Calculated properties

| crystal | symmetry | theory | remark | E_form [eV/atom] |
|---|---|---|---|---|
| PtZrSe2Te2 | P2/m | r2SCAN+rVV10 | doubtful: it includes the strain energy of another functional's geometry | -0.76 |
| Pt3Cd3Ge2 | Pmm2 | PBEsol | - | -0.10 |
| CaMnSe2 (calcium manganese selenide) | I41/amd | PBEsol | doubtful: it includes the strain energy of another functional's geometry | -1.20 |
| GeTiO3 | P4mm | PBEsol | doubtful: it includes the strain energy of another functional's geometry | -2.22 |
| ZrTiV4Si12 (zirconium titanium vanadium silicide) | P2 | r2SCAN | - | -0.43 |
| Gd2Co5Si8 (gadolinium cobalt silicide) | P-3m1 | PBE+U | - | -0.62 |
| Ta2Nb2C3 | I4/mmm | PBEsol | - | -0.63 |
| Al4PN3 | P-43m | PET-OMat-S (machine-learned potential) | - | -0.97 |
| Ti3HfC3N | R3m | PBE | doubtful: it includes the strain energy of another functional's geometry | -1.12 |
| intermetallic EuNi7In6 | Ibam | PBE+U | - | -0.20 |
| Sc2GaAlO6 (scandium gallium aluminum oxide) | Cm | SevenNet-0 (machine-learned potential) | - | -2.94 |
| CrPtAs | P-62m | LDA | doubtful: it includes the strain energy of another functional's geometry | 0.05 |